When a Cl atom (in Cl2P; bonded to P, and to Hf of the surface) of reacted PCl3 (split into Cl2P (on Hf and O) and Cl (on Hf)) on hydroxylated (-111) surface of monoclinic HfO2 with 2.3 terminal and 2.3 bridging OH groups per nm² (coverage 0.76 per nm²) is calculated with PBEsol ΔSCF on r2SCAN+rVV10 geometries (remark: not checked against measurements; other products may be lower), the Cl 2p3/2 core-level shift (CLS) from the line of Cl bound to P in gas-phase PCl3 is -2.14 eV. When an O atom (neighbours Ga at 1.84 Å (which has 4 O), Zn at 1.92 Å (4 O), In at 2.26 Å (5 O)) in amorphous mixed oxide of indium, gallium and zinc in the atomic proportions 1:4:1 (defect-free, quenched sample 5, 1 eV broadening, energy scale calibrated to ZnO's measured peak) is calculated with LAK with a full core hole on r2SCAN geometries (remark: such values missed their lab check; a learned potential made the glass), the oxygen K-edge XAS onset (0.25 Mb cross-section threshold) is 531.91 eV, the O K-edge XAS centroid (528–548 eV) is 538.40 eV, the X-ray absorption peak energy E_p (O K edge, 1st of 4 peaks) is 533.8 eV, the O K-edge XAS peak position (peak 2 of 4) is 535.1 eV, the photon energy at the 3rd of 4 O K-edge absorption maxima is 537.0 eV and the position of the 4th of 4 absorption peaks at the O K edge is 543.7 eV. When the C_i–V_Ru pair in Ru2Si (Pnma) (vacancy on the 4c Ru site whose nearest neighbor is Si at 2.45 Å) is calculated with DFT-PBEsol (remark: not checked against measurements), the formation energy relative to the most stable C site in the extreme Ru-rich limit, where a native defect has zero formation energy is 1.58 eV, the formation energy relative to the most stable C site in the extreme Si-rich limit, where a native defect has zero formation energy is 0.90 eV and the relative formation energy of C (most stable site = 0) at chemical potentials midway between the two limits is 1.24 eV. When an O atom (bonded to 1 In and 2 Ga; 2.90 Å from the defect) at interstitial H (charge -1; as H on metal; nearest metals In at 1.8 Å, In at 1.9 Å, Ga at 2.6 Å, Ga at 3.0 Å and Ga at 3.1 Å) in amorphous InGaO_x (In/Ga = 1/2) is calculated with DFT-r2SCAN (remark: not checked against measurements; a learned potential made the glass; usually not the lowest form at this charge; includes a lasting rearrangement of the glass; without the cell's charged background, about 0.2 eV higher per unit of positive charge; with the core hole its sign may differ), the initial-state ΔBE(O 1s) vs. the O mean in the defect-free film is 0.06 eV and the defect-induced initial-state shift in the O 1s binding energy of the same atom is -0.07 eV. When the gas-phase reaction Zn(C2H5)2 → ZnH(C2H5) + C2H4 is calculated with transition-state theory on ωB97M(2)//PBE0-D3(BJ) with Lindemann falloff (remark: the same calculation in ωB97M-V missed its lab check on main-group rates), the log10 of the rate constant in s⁻¹ at 300 °C in 100 Pa of N2 is -5.0. We ran DFT-HSE06 on P on Si's site next to Ti on Si's site in beta-Si3N4 (P63/m) (in its lowest form at each charge) (remark: not checked against measurements) and found that its Ω_rel for q = +1 with E_F at the valence-band maximum is 3.6 Å^3, its relaxation volume ΔV_rel of the +1 charge state, Fermi energy at the conduction band edge is 5.8 Å^3, its biaxial strain coefficient of the formation energy ((001) plane, tensile strain positive) in charge state +1, Fermi energy at the valence-band maximum is -35 meV/%, its dE_f/dε for uniaxial stress ∥ [100] (ε > 0 in tension, q = +1, E_F = E_VBM, min. over orientations) is -30 meV/% and its max. dE_f/dε over orientations (uniaxial stress ∥ [100], tensile ε > 0, q = +1, E_F = E_VBM) is 4 meV/%. When a vanadium dopant on a cobalt site in cobalt disilicide (Fm-3m) is calculated with RPBE on r2SCAN geometries (remark: not checked against measurements), the heat of solution of vanadium (references: bulk V and bulk Co) is 2.12 eV. When the Te_P–V_P pair in zinc blende gallium phosphide (F-43m) (charge +1, spin 1/2, about C1 symmetry, nucleus: Ga with 3 P at 2.36 to 2.44 Å and 1 Ga at 2.70 Å, 3.74 Å from the atom with the most spin) is calculated with DD-PBE0 on HSE06 geometries (remark: this charge is never the stable one; the isotropic part lacks core polarization), the isotropic hf interaction constant a of ⁶⁹Ga is 239 MHz and the ⁶⁹Ga anisotropic hyperfine parameter b (A∥ = a + 2b) is 12.3 MHz. We ran HISS on the Al_Si–Si_i pair in diamond cubic silicon (net spin 1 μB at charge +2 and 0 μB at charge +1) (remark: it has rearranged away from the named sites; this method missed its lab check) and found that its E(2+/+) - E_VBM is 0.41 eV and its E_CBM - E(2+/+) is 1.01 eV. When W_i in hexagonal gallium nitride (charge +2, spin 1, about Cs symmetry, nucleus: Ga with 4 N at 1.91 to 2.00 Å, 2.86 Å from the atom with the most spin) is calculated with DD-PBE0 on HSE06 geometries, the local spin population from Voronoi analysis is 0.017 electrons. When one adsorbed Pt atom at a close-packed step edge of Pt(100) is calculated with r2SCAN+rVV10 (remark: this method missed its lab check on metal adatoms; the program warned about an electronic state), the adsorption energy at the base of the step, with respect to an isolated atom (negative means binding) is -5.746 eV. When an ordered monolayer of C6H6O (R-OH → RO* + H*, R = phenyl, H* on a surface anion) on pristine (10-10) surface of wurtzite ZnO (2.98 molecules per nm², 1 per cell) is calculated with BEEF-vdW on rev-vdW-DF2 geometries (remark: not checked against measurements), the monolayer formation energy per molecule from the uncoated substrate and the vapor (negative values favorable) is -1.74 eV. We ran PBE0-D3(BJ) on the gas-phase reaction CH2CCHNCH2 → CH2NCHCCH + H (remark: not checked against measurements) and found that its reaction enthalpy Δ_rH at T = 298 K is 342.4 kJ/mol and its ΔS at 298 K and 1 bar is 119 J/(mol K). We ran LC-ωPBE-D3(BJ)/SMD//B3LYP-D4 with no outer waters on [Au(C3H4N2)(H2O)3]^3+ + C3H4N2 <=> [Au(C3H4N2)2(H2O)2]^3+ + H2O (aqueous) (ligand, in any protonation state: pyrazole) (remark: the same calculation in ωB97M-V/SMD missed its lab check; the method's mean absolute error on like measurements is 10.4 log units) and found that its log10 of the complex formation constant at 25 °C is 16.1. When an O atom (bonded to 1 In and 3 Zn; 3.33 Å from the defect) at an O vacancy with one H 3.5 Å away (charge -1; as H on metal; the missing O was bonded to 1 In and 3 Zn; the metals nearest to the vacant site are Zn at 1.5 Å, Zn at 2.0 Å, Zn at 2.1 Å, In at 2.1 Å and In at 3.5 Å) in amorphous InZnO_x (In/Zn = 1/3) is calculated with LAK on r2SCAN geometries (remark: such values missed their lab check; a learned potential made the glass; it may ionize in a larger cell; metals trap two of the electrons, and in HSE06 such forms are almost never as stable as charge +1; the sign means little, as η is near 1), the NQCC C_Q for ¹⁷O is 2.71 MHz. When a near-interface H interstitial at Al2SiO5 on GaN(0001) (1.8 Å into the GaN from interface 1, the Ga face, (0001), of GaN against Al2SiO5, bonded to 1 N at charge +1, bonded to 1 Ga at charge -1, Fermi level at the VBM of GaN, against H2 molecules) is calculated with DFT-r2SCAN (remark: one site in one model; not checked against measurements), the E_f (q = +1) is -0.63 eV.